Simulation summary

r²SCAN gives tetragonal GdCo2B2C [I4/mmm, No. 139] a G-modulus of 85.5 GPa and an elastic modulus of 222 GPa.
r2SCAN+U gives Li2NiF6 [P312] a magnetization M of 0.00 Bohr magnetons per atom.
GGA-PBEsol predicts that ZrGeAs [P4/nmm] has an average volume per atom of 18.4 Å³/atom.
r²SCAN gives tetragonal La2CdO2Se2 [P42/nmc, No. 137] a total (electronic + ionic) dielectric constant of 17.8.
GGA-PBEsol predicts that CaZnSb2 [P4/nmm] has a crystal density of 5.91 g cm⁻³ and a density of states at the Fermi level of 0.17 per eV per atom.
r²SCAN gives NaSrTi2VSiO10 [C2] a total (electronic + ionic) dielectric constant of 30.3.
r²SCAN predicts that monoclinic KTaSiO5 [Cm, No. 8] has a crystal density of 4.89 g cm⁻³, an E_hull (compound itself excluded from the hull) of 47 meV per atom and a crystal binding energy relative to isolated atoms of 6.40 eV atom⁻¹.
r2SCAN+rVV10 gives Tl3Ag2BiTe4 [C2/m] an enthalpy of formation of -0.26 eV atom⁻¹.
a calculation of effective masses (r2SCAN on HSE06's structure, without spin-orbit coupling) gives tetragonal Cu2Hg2AsI3 [P-4m2, No. 115] a smallest principal effective mass of holes of 1.14 m₀, a maximum eigenvalue of the hole effective-mass tensor of 1.20 m₀, a vertical energy spacing from the valence band edge to the next band below of 0.07 eV, a closest approach in energy of the next band to the lowest conduction band in the vicinity of the CBM of 2.15 eV, a minimum energy spacing between the highest and second-highest valence bands near the band edge of 0.00 eV and a r2SCAN mean effective mass m* of the heavier carrier type of 1.18 m₀.
DD-RSH-CAM with spin-orbit coupling predicts that AgCdTeI [R3m] has a calculated energy by which the lowest direct gap exceeds the band gap with the DD-RSH-CAM functional of 0.00 eV.
GGA-PBEsol gives cubic PdPtAl2 [Fm-3m, No. 225] an electron-phonon-coupling-weighted log-average phonon energy of 9.9 meV, a λL (clean limit) of 32 nm, a clean-limit coherence length of 369 nm, a superconducting gap anisotropy on the Fermi surface of 99 % and an electron–phonon coupling constant times mean square phonon energy of 139 meV².
r²SCAN gives KAuS [Pmma] an ε_inf of 4.61, a frequency of the lowest-lying optic mode at the zone centre of 17 cm-1 and a frequency of the highest optical mode at the Γ point (LO–TO splitting included) of 356 cm-1.